Compound & Space group & System & Method & Result & experimental value \\
\hline
tin nitride & P31c, no. 159 & - & PET-OMat-S+D3(BJ) (machine-learned potential) & lowest zone-center optical phonon frequency (negative if imaginary) 51.88 cm-1 & - \\
HfZrCN & P4/mmm, no. 123 & under an applied pressure of 4.5 GPa & DFT-PBE & lowest zone-center optical phonon frequency (negative if imaginary) 187.5 cm-1 & - \\
KLaHf2O6 & P4/mmm & - & MACE-MPA-0+D3(BJ) (machine-learned potential) & lowest zone-center optical phonon frequency (negative if imaginary) -56.86 cm-1 & - \\
α-B & R-3m & -0.75% uniaxial strain along [1-100] & CHGNet 0.3.0 (machine-learned potential) & lowest zone-center optical phonon frequency (negative if imaginary) 221.3 cm-1 & - \\
Cd8S4Se3Te & Pm, no. 6 & - & Stillinger-Weber (force field) & lowest zone-center optical phonon frequency (negative if imaginary) 51.44 cm-1 & - \\
ordered Ga0.25Al0.75N & Pmm2, no. 25 & - & DFT-r2SCAN & lowest zone-center optical phonon frequency (negative if imaginary) 198.8 cm-1 & - \\
ordered In0.5Ga0.5N & P3m1, no. 156 & under biaxial strain of +2% in the (0001) plane & PET-OMat-S (machine-learned potential) & lowest zone-center optical phonon frequency (negative if imaginary) 112.0 cm-1 & - \\
CdHgS2 & P3m1 & +1% uniaxial strain along [0001] & DFT-PBE & lowest zone-center optical phonon frequency (negative if imaginary) 31.62 cm-1 & - \\
CaAl2HfO6 & I-42m & - & MACE-MPA-0 (machine-learned potential) & lowest zone-center optical phonon frequency (negative if imaginary) -241.4 cm-1 & - \\
ordered Sn0.375Si0.625 & P-43m, no. 215 & - & PET-OMAD-S (machine-learned potential) & lowest zone-center optical phonon frequency (negative if imaginary) 59.37 cm-1 & - \\
GaTa & Cmmm, no. 65 & uniaxial strain ∥ [010]: -3% & MACE-MPA-0 (machine-learned potential) & lowest zone-center optical phonon frequency (negative if imaginary) 72.70 cm-1 & - \\
AuCuSn8 & C222, no. 21 & - & SevenNet-0 (machine-learned potential) & lowest zone-center optical phonon frequency (negative if imaginary) 20.12 cm-1 & - \\
MgCdPI & P3m1, no. 156 & under biaxial strain of -1% in the (0001) plane & PET-OMAD-S+D3(BJ) (machine-learned potential) & lowest zone-center optical phonon frequency (negative if imaginary) 26.97 cm-1 & - \\
ordered Sc0.8Al0.2N & C2/m, no. 12 & - & DFT-PBEsol & lowest zone-center optical phonon frequency (negative if imaginary) 205.2 cm-1 & - \\
SnSi5 & Imm2, no. 44 & - & BLYP & lowest zone-center optical phonon frequency (negative if imaginary) 100.6 cm-1 & - \\
ordered NbAs0.5P0.5 & Imm2, no. 44 & uniaxial strain ∥ [100]: +1% & DFT-PBE & lowest zone-center optical phonon frequency (negative if imaginary) 152.8 cm-1 & - \\
Rh2Co4CuAl7 & Amm2, no. 38 & - & MACE-MPA-0 (machine-learned potential) & lowest zone-center optical phonon frequency (negative if imaginary) 54.99 cm-1 & - \\
HfTiO4 & I-4m2 & - & DFT-PBE & lowest zone-center optical phonon frequency (negative if imaginary) -135.1 cm-1 & - \\
Al3PAs2 & Imm2, no. 44 & - & PET-MAD-S 1.6 (machine-learned potential) & lowest zone-center optical phonon frequency (negative if imaginary) 100.8 cm-1 & - \\
α-cristobalite silica & P41212, no. 92 & uniaxial strain ∥ [001]: +2% & non-SCC DFTB (tight binding) & lowest zone-center optical phonon frequency (negative if imaginary) 13.13 cm-1 & - \\
HgZnSeTe & P3m1, no. 156 & under biaxial strain of -1.5% in the (11-20) plane & Stillinger-Weber (force field) & lowest zone-center optical phonon frequency (negative if imaginary) 56.10 cm-1 & - \\
YNbN2S & P-6m2, no. 187 & uniaxial strain ∥ [0001]: +0.5% & DFT-PBEsol & lowest zone-center optical phonon frequency (negative if imaginary) 72.34 cm-1 & - \\
Ga2AlBN4 & Pmm2 & - & MACE-MPA-0+D3(BJ) (machine-learned potential) & lowest zone-center optical phonon frequency (negative if imaginary) -256.0 cm-1 & - \\
TaTi2C2N & P-3m1, no. 164 & - & PET-OMAD-S (machine-learned potential) & lowest zone-center optical phonon frequency (negative if imaginary) 158.7 cm-1 & - \\
SnGeSeTe & R3m, no. 160 & - & MACE-MPA-0 (machine-learned potential) & lowest zone-center optical phonon frequency (negative if imaginary) 58.64 cm-1 & - \\
Cu4ClI3 & Cm & - & PET-MAD-S 1.6 (machine-learned potential) & lowest zone-center optical phonon frequency (negative if imaginary) 29.58 cm-1 & - \\
TiTaGe2Si2 & F222, no. 22 & - & PET-OMAD-S (machine-learned potential) & lowest zone-center optical phonon frequency (negative if imaginary) 132.6 cm-1 & - \\
InGaSSe & - & freestanding sheet, in-plane strain: -1.5%, biaxial & PET-OMat-S+D3(BJ) (machine-learned potential) & lowest zone-center optical phonon frequency (negative if imaginary) 51.26 cm-1 & - \\
scheelite-type NaO4I & - & under an applied pressure of 3 GPa & DFT-PBE & lowest zone-center optical phonon frequency (negative if imaginary) 93.14 cm-1; average high-frequency dielectric constant 3.380; direction-averaged n(0) 1.839 & NaO4I (H0_4, tetragonal, I41/a) at ambient pressure: refractive index = 1.705 (at 589 nm, in the basal plane) \\
Na3Cl2I & P-3m1, no. 164 & - & DFT (LDA) & lowest zone-center optical phonon frequency (negative if imaginary) 66.95 cm-1 & - \\
ordered CdS0.75Se0.25 & Pmm2, no. 25 & under biaxial strain of +1.6% in the (001) plane & DFT-PBE & lowest zone-center optical phonon frequency (negative if imaginary) 43.80 cm-1 & - \\
RbAu3S2 & C2/m, no. 12 & - & MACE-MPA-0 (machine-learned potential) & lowest zone-center optical phonon frequency (negative if imaginary) 15.91 cm-1 & - \\